Computed values

Calculations on the band of the Sb-H stretch of SbH2 bonded to Si (the lower in wavenumber of 2 such; one mode per cell) at the reacting site after the step SbH3(g) → SbH2* + H* (at the two atoms of one dimer (bare Si and bare Si)) on clean Si(001)-2×1 (2.4 nm² cell) with rev-vdW-DF2 (remark: not checked against measurements; the product may have lower forms) yield an IR intensity per cell with the field normal to the surface of 2.9 km/mol.
With rev-vdW-DF2, we obtain for the band of the antisymmetric C-H stretch of CH3 bonded to Si (6 modes per cell) at the reacting site after the step O-H* + SiMe3Cl → O-SiMe3* + HCl on hydroxylated α-Al2O3(0001), with 15.3 bridging OH per nm² (1.4 nm² cell) (remark: not checked against measurements; the product may have lower forms) an IR intensity per cell with the field normal to the surface of 26 km/mol.
Calculations on the band of the skeletal bend at NH bonded to three Ti (mixed with the antisymmetric Ti-N stretch of NH bonded to three Ti; Ti-N stretch of NH bonded to three Ti; 21 modes per cell) on TiN(111), with a full layer of NH in the places of the next N (0.9 nm² per periodic cell) with r2SCAN+rVV10 (remark: not checked against measurements; an idealized termination; less sure, as it couples to atoms that were held) yield an IR intensity per cell with the field normal to the surface of 0.0 km/mol.
Calculations on the band of the symmetric C-H stretch of CH3 bonded to N (3 modes per cell) at the reacting site after the step O-H* + Hf(NEtMe)4 → O-Hf(NEtMe)3* + HNEtMe on SiO2(101) (α-cristobalite, 4.9 single silanols/nm²) (1.6 nm² per periodic cell) with r2SCAN+rVV10 (remark: not checked against measurements; the product may have lower forms) yield an IR intensity per cell with the field normal to the surface of 110 km/mol.